First-principles data

InGaZnO4 with an amorphous structure, O atom (bonded to 2 In and 1 Ga; to 2 In, 1 Ga and 1 Zn without the defect; 3.88 Å from the defect) at interstitial H (charge -1; as a hydroxyl; nearest metals Zn at 2.4 Å, In at 2.6 Å, In at 2.6 Å, Zn at 2.8 Å and In at 3.2 Å)
functional: HSE06 on r2SCAN geometries
remark: such values missed their lab check; a learned potential made the glass; it may ionize in a larger cell; metals trap two of the electrons, and in HSE06 such forms are almost never as stable as charge +1; includes a lasting rearrangement of the glass
quadrupole coupling C_Q of ¹⁷O: 5.21 MHz

amorphous InGaZnO_x (In/Ga/Zn molar ratio 1/3/2), O atom (bonded to 2 In and 1 Zn; 2.55 Å from the defect) at an O vacancy (charge +2; the missing O was bonded to 1 In, 1 Ga and 1 Zn; nearest metals In at 2.2 Å, Ga at 2.5 Å, Zn at 2.7 Å, Zn at 3.0 Å and Ga at 3.8 Å)
functional: HSE06 on r2SCAN geometries
remark: such values missed their lab check; a learned potential made the glass; includes a lasting rearrangement of the glass
quadrupole coupling C_Q of ¹⁷O: 6.26 MHz

amorphous InGaZnO_x (In/Ga/Zn molar ratio 4/2/3), O atom (bonded to 2 In and 2 Zn at 1.98 to 2.40 Å), defect-free, melt-quenched sample 4
functional: r2SCAN with semicore states
remark: such values missed their lab check; a learned potential made the glass
quadrupole coupling C_Q of ¹⁷O: -2.17 MHz